Computed values

crystal & space group & case & method & result \\
\hline
K2SnTe5 & I4/mcm & temperature: 300 & Boltzmann equation in PET-MAD, on a structure that the potential relaxed and DFT didn't & wave-like tunneling fraction of κL at 300 K from the Boltzmann transport equation with a machine learning potential 19 %; fraction of the scattering of heat-carrying phonons arising from four-phonon (4ph) processes at 300 K in a Boltzmann transport calculation with a machine learning interatomic potential (MLIP) 12 %; phonon mean-free-path at a normalised accumulated thermal conductivity of 0.5 at 300 K (Peierls–Boltzmann equation, ML interatomic potential) 10.3 nm \\
delafossite CuCoO2 & - & temperature: 300, grain: 20 & Boltzmann equation in PET-MAD, on a structure that the potential relaxed and DFT didn't & wave-like tunneling fraction of κL at 300 K from the Boltzmann transport equation with a machine learning potential 0.0 %; fraction of the scattering of heat-carrying phonons arising from four-phonon (4ph) processes at 300 K in a Boltzmann transport calculation with a machine learning interatomic potential (MLIP) 11 %; phonon mean-free-path at a normalised accumulated thermal conductivity of 0.5 at 300 K (Peierls–Boltzmann equation, ML interatomic potential) 135.0 nm; mean phonon thermal conductivity κph at 300 K and 20 nm grain size from the Boltzmann transport equation with a machine-learned interatomic potential 18.45 W/m-K \\
CdSb-type ZnSb & - & temperature: 300 & Boltzmann equation in PET-MAD, on a structure that the potential relaxed and DFT didn't & wave-like tunneling fraction of κL at 300 K from the Boltzmann transport equation with a machine learning potential 5 %; fraction of the scattering of heat-carrying phonons arising from four-phonon (4ph) processes at 300 K in a Boltzmann transport calculation with a machine learning interatomic potential (MLIP) 9 %; phonon mean-free-path at a normalised accumulated thermal conductivity of 0.5 at 300 K (Peierls–Boltzmann equation, ML interatomic potential) 83.4 nm \\
Na2Nb2TeS3 & P3m1 & temperature: 300 & Boltzmann equation in PET-MAD, on a structure that the potential relaxed and DFT didn't & wave-like tunneling fraction of κL at 300 K from the Boltzmann transport equation with a machine learning potential 1 %; fraction of the scattering of heat-carrying phonons arising from four-phonon (4ph) processes at 300 K in a Boltzmann transport calculation with a machine learning interatomic potential (MLIP) 7 %; phonon mean-free-path at a normalised accumulated thermal conductivity of 0.5 at 300 K (Peierls–Boltzmann equation, ML interatomic potential) 30.0 nm \\
TaO2 & P2_1/c & temperature: 300 & Boltzmann equation in PET-MAD, on a structure that the potential relaxed and DFT didn't & wave-like tunneling fraction of κL at 300 K from the Boltzmann transport equation with a machine learning potential 4 %; fraction of the scattering of heat-carrying phonons arising from four-phonon (4ph) processes at 300 K in a Boltzmann transport calculation with a machine learning interatomic potential (MLIP) 4 %; phonon mean-free-path at a normalised accumulated thermal conductivity of 0.5 at 300 K (Peierls–Boltzmann equation, ML interatomic potential) 20.2 nm \\
CsZnSb2 & P2_1/c & temperature: 300 & Boltzmann equation in PET-MAD, on a structure that the potential relaxed and DFT didn't & wave-like tunneling fraction of κL at 300 K from the Boltzmann transport equation with a machine learning potential 23 %; fraction of the scattering of heat-carrying phonons arising from four-phonon (4ph) processes at 300 K in a Boltzmann transport calculation with a machine learning interatomic potential (MLIP) 22 %; phonon mean-free-path at a normalised accumulated thermal conductivity of 0.5 at 300 K (Peierls–Boltzmann equation, ML interatomic potential) 8.0 nm \\
MgB8O6 & C2/m & temperature: 300 & Boltzmann equation in PET-MAD, on a structure that the potential relaxed and DFT didn't & wave-like tunneling fraction of κL at 300 K from the Boltzmann transport equation with a machine learning potential 1 %; fraction of the scattering of heat-carrying phonons arising from four-phonon (4ph) processes at 300 K in a Boltzmann transport calculation with a machine learning interatomic potential (MLIP) 7 %; phonon mean-free-path at a normalised accumulated thermal conductivity of 0.5 at 300 K (Peierls–Boltzmann equation, ML interatomic potential) 58.9 nm \\
CaTm2UO7 & Cmcm & temperature: 300 & Boltzmann equation in PET-OMat, on a structure that the potential relaxed and DFT didn't & wave-like tunneling fraction of κL at 300 K from the Boltzmann transport equation with a machine learning potential 27 %; fraction of the scattering of heat-carrying phonons arising from four-phonon (4ph) processes at 300 K in a Boltzmann transport calculation with a machine learning interatomic potential (MLIP) 10 %; phonon mean-free-path at a normalised accumulated thermal conductivity of 0.5 at 300 K (Peierls–Boltzmann equation, ML interatomic potential) 10.6 nm \\
Nd2LuIn3O9 & P6_3cm & temperature: 300 & Boltzmann equation in PET-OMat, on a structure that the potential relaxed and DFT didn't & wave-like tunneling fraction of κL at 300 K from the Boltzmann transport equation with a machine learning potential 4 %; fraction of the scattering of heat-carrying phonons arising from four-phonon (4ph) processes at 300 K in a Boltzmann transport calculation with a machine learning interatomic potential (MLIP) 4 %; phonon mean-free-path at a normalised accumulated thermal conductivity of 0.5 at 300 K (Peierls–Boltzmann equation, ML interatomic potential) 84.7 nm \\
ZnGa2HfN4 & I-42m & temperature: 300 & Boltzmann equation in PET-MAD, on a structure that the potential relaxed and DFT didn't & wave-like tunneling fraction of κL at 300 K from the Boltzmann transport equation with a machine learning potential 0.0 %; fraction of the scattering of heat-carrying phonons arising from four-phonon (4ph) processes at 300 K in a Boltzmann transport calculation with a machine learning interatomic potential (MLIP) 3 %; phonon mean-free-path at a normalised accumulated thermal conductivity of 0.5 at 300 K (Peierls–Boltzmann equation, ML interatomic potential) 177.1 nm; 300 K lattice thermal conductivity (LTC) along a from the Peierls–Boltzmann equation using a machine-learned potential 52.42 W/m-K; MLIP-BTE κl ∥ b at 300 K 52.42 W/m-K; phonon thermal conductivity along the c axis at 300 K from the BTE with an ML potential 48.48 W/m-K \\
CsYAs4O12 & P-31m & temperature: 300 & Boltzmann equation in PET-MAD, on a structure that the potential relaxed and DFT didn't & wave-like tunneling fraction of κL at 300 K from the Boltzmann transport equation with a machine learning potential 5 %; fraction of the scattering of heat-carrying phonons arising from four-phonon (4ph) processes at 300 K in a Boltzmann transport calculation with a machine learning interatomic potential (MLIP) 2 %; phonon mean-free-path at a normalised accumulated thermal conductivity of 0.5 at 300 K (Peierls–Boltzmann equation, ML interatomic potential) 18.8 nm \\
HfF4 & I41/amd & temperature: 300 & Boltzmann equation in PET-MAD, on a structure that the potential relaxed and DFT didn't & wave-like tunneling fraction of κL at 300 K from the Boltzmann transport equation with a machine learning potential 12 %; fraction of the scattering of heat-carrying phonons arising from four-phonon (4ph) processes at 300 K in a Boltzmann transport calculation with a machine learning interatomic potential (MLIP) 21 %; phonon mean-free-path at a normalised accumulated thermal conductivity of 0.5 at 300 K (Peierls–Boltzmann equation, ML interatomic potential) 16.3 nm \\
KLi2Cu3N2 & C2 & temperature: 300 & Boltzmann equation in PET-MAD, on a structure that the potential relaxed and DFT didn't & wave-like tunneling fraction of κL at 300 K from the Boltzmann transport equation with a machine learning potential 8 %; fraction of the scattering of heat-carrying phonons arising from four-phonon (4ph) processes at 300 K in a Boltzmann transport calculation with a machine learning interatomic potential (MLIP) 15 %; phonon mean-free-path at a normalised accumulated thermal conductivity of 0.5 at 300 K (Peierls–Boltzmann equation, ML interatomic potential) 11.8 nm \\
Ag2Pt2O3 & I4_1/amd & temperature: 300 & Boltzmann equation in PET-MAD, on a structure that the potential relaxed and DFT didn't & wave-like tunneling fraction of κL at 300 K from the Boltzmann transport equation with a machine learning potential 5 %; fraction of the scattering of heat-carrying phonons arising from four-phonon (4ph) processes at 300 K in a Boltzmann transport calculation with a machine learning interatomic potential (MLIP) 18 %; phonon mean-free-path at a normalised accumulated thermal conductivity of 0.5 at 300 K (Peierls–Boltzmann equation, ML interatomic potential) 17.6 nm \\
LiCaGaF6 & P-31c & temperature: 300 & Boltzmann equation in PET-MAD, on a structure that the potential relaxed and DFT didn't & wave-like tunneling fraction of κL at 300 K from the Boltzmann transport equation with a machine learning potential 15 %; fraction of the scattering of heat-carrying phonons arising from four-phonon (4ph) processes at 300 K in a Boltzmann transport calculation with a machine learning interatomic potential (MLIP) 8 %; phonon mean-free-path at a normalised accumulated thermal conductivity of 0.5 at 300 K (Peierls–Boltzmann equation, ML interatomic potential) 19.5 nm \\
LiAl2TaO6 & R3 & temperature: 300, grain: 20 & Boltzmann equation in PET-MAD, on a structure that the potential relaxed and DFT didn't & wave-like tunneling fraction of κL at 300 K from the Boltzmann transport equation with a machine learning potential 7 %; fraction of the scattering of heat-carrying phonons arising from four-phonon (4ph) processes at 300 K in a Boltzmann transport calculation with a machine learning interatomic potential (MLIP) 3 %; phonon mean-free-path at a normalised accumulated thermal conductivity of 0.5 at 300 K (Peierls–Boltzmann equation, ML interatomic potential) 27.8 nm; mean phonon thermal conductivity κph at 300 K and 20 nm grain size from the Boltzmann transport equation with a machine-learned interatomic potential 3.21 W/m-K \\
BaLuCuS3 & Cmcm & temperature: 300 & Boltzmann equation in PET-MAD, on a structure that the potential relaxed and DFT didn't & wave-like tunneling fraction of κL at 300 K from the Boltzmann transport equation with a machine learning potential 4 %; fraction of the scattering of heat-carrying phonons arising from four-phonon (4ph) processes at 300 K in a Boltzmann transport calculation with a machine learning interatomic potential (MLIP) 12 %; phonon mean-free-path at a normalised accumulated thermal conductivity of 0.5 at 300 K (Peierls–Boltzmann equation, ML interatomic potential) 22.9 nm \\
Ca2CdBr6 & P312 & temperature: 300 & Boltzmann equation in PET-MAD, on a structure that the potential relaxed and DFT didn't & wave-like tunneling fraction of κL at 300 K from the Boltzmann transport equation with a machine learning potential 21 %; fraction of the scattering of heat-carrying phonons arising from four-phonon (4ph) processes at 300 K in a Boltzmann transport calculation with a machine learning interatomic potential (MLIP) 17 %; phonon mean-free-path at a normalised accumulated thermal conductivity of 0.5 at 300 K (Peierls–Boltzmann equation, ML interatomic potential) 11.7 nm \\
CaCo2O4 & P2/m & temperature: 300 & Boltzmann equation in PET-MAD, on a structure that the potential relaxed and DFT didn't & wave-like tunneling fraction of κL at 300 K from the Boltzmann transport equation with a machine learning potential 1 %; fraction of the scattering of heat-carrying phonons arising from four-phonon (4ph) processes at 300 K in a Boltzmann transport calculation with a machine learning interatomic potential (MLIP) 4 %; phonon mean-free-path at a normalised accumulated thermal conductivity of 0.5 at 300 K (Peierls–Boltzmann equation, ML interatomic potential) 23.9 nm \\
monoclinic InTaO4 & - & temperature: 300 & Boltzmann equation in PET-MAD, on a structure that the potential relaxed and DFT didn't & wave-like tunneling fraction of κL at 300 K from the Boltzmann transport equation with a machine learning potential 3 %; fraction of the scattering of heat-carrying phonons arising from four-phonon (4ph) processes at 300 K in a Boltzmann transport calculation with a machine learning interatomic potential (MLIP) 4 %; phonon mean-free-path at a normalised accumulated thermal conductivity of 0.5 at 300 K (Peierls–Boltzmann equation, ML interatomic potential) 45.2 nm \\
Li2PdO2 & Immm & temperature: 300 & Boltzmann equation in PET-MAD, on a structure that the potential relaxed and DFT didn't & wave-like tunneling fraction of κL at 300 K from the Boltzmann transport equation with a machine learning potential 1 %; fraction of the scattering of heat-carrying phonons arising from four-phonon (4ph) processes at 300 K in a Boltzmann transport calculation with a machine learning interatomic potential (MLIP) 9 %; phonon mean-free-path at a normalised accumulated thermal conductivity of 0.5 at 300 K (Peierls–Boltzmann equation, ML interatomic potential) 30.4 nm \\
LiGaF3 & P-1 & temperature: 300 & Boltzmann equation in PET-MAD, on a structure that the potential relaxed and DFT didn't & wave-like tunneling fraction of κL at 300 K from the Boltzmann transport equation with a machine learning potential 23 %; fraction of the scattering of heat-carrying phonons arising from four-phonon (4ph) processes at 300 K in a Boltzmann transport calculation with a machine learning interatomic potential (MLIP) 21 %; phonon mean-free-path at a normalised accumulated thermal conductivity of 0.5 at 300 K (Peierls–Boltzmann equation, ML interatomic potential) 6.1 nm \\
LiReN2 & P6_3/mmc & temperature: 300 & Boltzmann equation in PET-MAD, on a structure that the potential relaxed and DFT didn't & wave-like tunneling fraction of κL at 300 K from the Boltzmann transport equation with a machine learning potential 0.0 %; fraction of the scattering of heat-carrying phonons arising from four-phonon (4ph) processes at 300 K in a Boltzmann transport calculation with a machine learning interatomic potential (MLIP) 10 %; phonon mean-free-path at a normalised accumulated thermal conductivity of 0.5 at 300 K (Peierls–Boltzmann equation, ML interatomic potential) 42.9 nm \\
NaTm2PS2 & P-3m1 & temperature: 300 & Boltzmann equation in PET-OMat, on a structure that the potential relaxed and DFT didn't & wave-like tunneling fraction of κL at 300 K from the Boltzmann transport equation with a machine learning potential 2 %; fraction of the scattering of heat-carrying phonons arising from four-phonon (4ph) processes at 300 K in a Boltzmann transport calculation with a machine learning interatomic potential (MLIP) 11 %; phonon mean-free-path at a normalised accumulated thermal conductivity of 0.5 at 300 K (Peierls–Boltzmann equation, ML interatomic potential) 22.8 nm \\
CsKPdAs2 & Cmcm & temperature: 300 & Boltzmann equation in PET-OMAD, on a structure that the potential relaxed and DFT didn't & wave-like tunneling fraction of κL at 300 K from the Boltzmann transport equation with a machine learning potential 10 %; fraction of the scattering of heat-carrying phonons arising from four-phonon (4ph) processes at 300 K in a Boltzmann transport calculation with a machine learning interatomic potential (MLIP) 19 %; phonon mean-free-path at a normalised accumulated thermal conductivity of 0.5 at 300 K (Peierls–Boltzmann equation, ML interatomic potential) 13.3 nm \\
MgI2 & Pbcn & temperature: 300 & Boltzmann equation in PET-OMAD, on a structure that the potential relaxed and DFT didn't & wave-like tunneling fraction of κL at 300 K from the Boltzmann transport equation with a machine learning potential 16 %; fraction of the scattering of heat-carrying phonons arising from four-phonon (4ph) processes at 300 K in a Boltzmann transport calculation with a machine learning interatomic potential (MLIP) 17 %; phonon mean-free-path at a normalised accumulated thermal conductivity of 0.5 at 300 K (Peierls–Boltzmann equation, ML interatomic potential) 8.5 nm \\
CaI2 & Pbcn & temperature: 300 & Boltzmann equation in PET-MAD, on a structure that the potential relaxed and DFT didn't & wave-like tunneling fraction of κL at 300 K from the Boltzmann transport equation with a machine learning potential 13 %; fraction of the scattering of heat-carrying phonons arising from four-phonon (4ph) processes at 300 K in a Boltzmann transport calculation with a machine learning interatomic potential (MLIP) 19 %; phonon mean-free-path at a normalised accumulated thermal conductivity of 0.5 at 300 K (Peierls–Boltzmann equation, ML interatomic potential) 7.7 nm \\
CsSrBiO3 & P-3m1 & temperature: 300 & Boltzmann equation in PET-MAD, on a structure that the potential relaxed and DFT didn't & wave-like tunneling fraction of κL at 300 K from the Boltzmann transport equation with a machine learning potential 10 %; fraction of the scattering of heat-carrying phonons arising from four-phonon (4ph) processes at 300 K in a Boltzmann transport calculation with a machine learning interatomic potential (MLIP) 8 %; phonon mean-free-path at a normalised accumulated thermal conductivity of 0.5 at 300 K (Peierls–Boltzmann equation, ML interatomic potential) 25.5 nm \\
YPO4 & Cmcm & temperature: 300 & Boltzmann equation in PET-MAD, on a structure that the potential relaxed and DFT didn't & wave-like tunneling fraction of κL at 300 K from the Boltzmann transport equation with a machine learning potential 2 %; fraction of the scattering of heat-carrying phonons arising from four-phonon (4ph) processes at 300 K in a Boltzmann transport calculation with a machine learning interatomic potential (MLIP) 8 %; phonon mean-free-path at a normalised accumulated thermal conductivity of 0.5 at 300 K (Peierls–Boltzmann equation, ML interatomic potential) 20.4 nm \\
CuTaO3 & R-3c & temperature: 300 & Boltzmann equation in PET-MAD, on a structure that the potential relaxed and DFT didn't & wave-like tunneling fraction of κL at 300 K from the Boltzmann transport equation with a machine learning potential 14 %; fraction of the scattering of heat-carrying phonons arising from four-phonon (4ph) processes at 300 K in a Boltzmann transport calculation with a machine learning interatomic potential (MLIP) 16 %; phonon mean-free-path at a normalised accumulated thermal conductivity of 0.5 at 300 K (Peierls–Boltzmann equation, ML interatomic potential) 5.6 nm \\
Li2HfF6 & P42/mnm & temperature: 300 & Boltzmann equation in PET-MAD, on a structure that the potential relaxed and DFT didn't & wave-like tunneling fraction of κL at 300 K from the Boltzmann transport equation with a machine learning potential 22 %; fraction of the scattering of heat-carrying phonons arising from four-phonon (4ph) processes at 300 K in a Boltzmann transport calculation with a machine learning interatomic potential (MLIP) 13 %; phonon mean-free-path at a normalised accumulated thermal conductivity of 0.5 at 300 K (Peierls–Boltzmann equation, ML interatomic potential) 5.5 nm \\
BaGeS3 & P21/c & temperature: 300 & Boltzmann equation in PET-MAD, on a structure that the potential relaxed and DFT didn't & wave-like tunneling fraction of κL at 300 K from the Boltzmann transport equation with a machine learning potential 25 %; fraction of the scattering of heat-carrying phonons arising from four-phonon (4ph) processes at 300 K in a Boltzmann transport calculation with a machine learning interatomic potential (MLIP) 12 %; phonon mean-free-path at a normalised accumulated thermal conductivity of 0.5 at 300 K (Peierls–Boltzmann equation, ML interatomic potential) 3.5 nm \\